DFT results

With phonons alone in PBEsol, at 300 K, we obtain for Al2InPt3 [P6/mmm, #191] an electron mean free path λ (300 K) of 13.8 nm.
Calculations on La3BeCl3 [Pm-3m] with phonons alone in PBEsol, at 300 K yield an electron mean free path λ (300 K) of 10.5 nm.
With phonons alone in PBEsol, at 300 K, we obtain for AlPt7 [P4/mmm, #123] an electron mean free path λ (300 K) of 5.0 nm.
With phonons alone in PBEsol, at 300 K, we obtain for PdCuSn2 [P-3m1] an electron mean free path λ (300 K) of 12.5 nm.
With phonons alone in PBEsol, at 300 K, we obtain for ScAu2 [I4/mmm] an electron mean free path λ (300 K) of 17.1 nm.
With phonons alone in PBEsol, at 300 K, we obtain for Ni2P2Y [I4/mmm, #139] an electron mean free path λ (300 K) of 10.8 nm.
Calculations on GeLa2SeSi [R3m, #160] with phonons alone in PBEsol, at 300 K yield an electron mean free path λ (300 K) of 5.7 nm.
With phonons alone in PBEsol, at 300 K, we obtain for Ca4H12Rh3 [Im-3m, #229] an electron mean free path λ (300 K) of 49.4 nm.
Calculations on InRe2Zr3 [P4/mmm, #123] with phonons alone in PBEsol, at 300 K yield an electron mean free path λ (300 K) of 6.8 nm.
Calculations on C15 LuRh2 [Fd-3m, #227] with phonons alone in PBEsol, at 300 K yield an electron mean free path λ (300 K) of 5.8 nm.
Calculations on AsGeLa2Pd2 [P-6m2, #187] with phonons alone in PBEsol, at 300 K yield an electron mean free path λ (300 K) of 3.2 nm.
Calculations on CoIn5Th [P4/mmm, #123] with phonons alone in PBEsol, at 300 K yield an electron mean free path λ (300 K) of 8.2 nm.